DFT results

At the DFT (r2SCAN) level, a (100)-oriented surface of Ta4Mo3 [C2/m] (15.2 Å slab) shows a mean nearest-neighbor separation of 2.720 Å, a slab thickness between the outermost nuclei of 14.11 Å and a shortest interatomic distance of 2.634 Å.
At the r²SCAN+rVV10 level, a substitutional As impurity at the S site (site 3 of 3) in Sn4S3Se3Te2 [Pm] (1 of 6 replaced) shows a mean density of states in a window of roughly ±0.4 eV centred on EF of 0.207 states/eV per atom.
At the r²SCAN+rVV10 level, a substitutional Bi impurity at the Sn site in SnPtO4 [P2/m] (1 of 4 replaced) shows a substitution energy E_sub of 2.99 eV.
According to hybrid DFT (HSE06), a substitutional Zr impurity at the In site in 3R-CuInO2 (1 of 7 replaced) has a theoretical maximum bandgap in the neighbourhood of the Fermi energy of 1.568 eV and a theoretical highest occupied to lowest unoccupied eigenvalue gap of 0.000 eV.
According to DFT (r2SCAN), a (100)-oriented surface of Sc3PdO [I4/mcm] (6.0 Å slab) has a mean nearest-neighbor separation of 2.276 Å, a slab thickness between the outermost nuclei of 5.086 Å and a shortest interatomic distance of 2.123 Å.
According to BEEF-vdW, a substitutional N impurity at the O site (site 2 of 3) in BaCaHf2O6 [Imm2] (1 of 18 replaced) has a M_tot per cell of 0.999 Bohr magnetons and a largest single-site spin moment (m_max) of 0.523 Bohr magnetons.
According to vdW-DF-C09, a (100)-oriented surface of WV2IrO8 [Imm2] (9.8 Å slab) has a work function of 5.14 eV.
At the DFT (r2SCAN) level, a substitutional Bi impurity at the Ge site in Na2BeGeSe4 [I-4] (1 of 4 replaced) shows a M_tot per cell of 1 Bohr magnetons and a largest single-site spin moment (m_max) of 0.123 Bohr magnetons.